a single Ru adatom on Ru(0001) with Bi in a quarter of its top layer; DFT-PBEsol (remark: not checked against measurements; the search for paths was incomplete; a lower route may have been missed; the clean slab's structure differs between functionals; the added element's arrangement is assumed); hopping diffusion barrier in the easiest direction 1.027 eV; barrier for exchange with a surface atom 0.775 eV
single Mo adatom on the Cu(111) surface alloy with 25 at.% Ge in the outermost layer; r²SCAN+rVV10 in VASP (remark: not checked against measurements; the added element's arrangement is assumed); hopping diffusion barrier in the easiest direction 0.069 eV